{"formula": "Sn-doped polar orthorhombic ZrO2 (Pca2₁) with Sn on 6.25% of cation sites", "case": "ε_biax = -2%, (001) film, one Zr30Sn2O64 SQS, monodomain, axes: 1 long, 3 along P (P = 0 in fluorite)", "xc": "r2SCAN+rVV10", "e33 (clamped-ion) [C/m²]": 0.67, "internal-relaxation part of the piezoelectric stress coefficient e33 [C/m²]": -1.82, "clamped-ion elastic modulus C33 [GPa]": 435}
{"formula": "Mg and Si co-doped wurtzite GaN (8.33% and 8.33% of cation sites, respectively)", "case": "(0001) film, ε_xx = ε_yy = +2%, single SQS cell (Ga40Mg4Si4N48), single ferroelectric domain", "xc": "r2SCAN+rVV10", "e33 (clamped-ion) [C/m²]": -0.72, "internal-relaxation part of the piezoelectric stress coefficient e33 [C/m²]": 1.80, "clamped-ion elastic modulus C33 [GPa]": 430}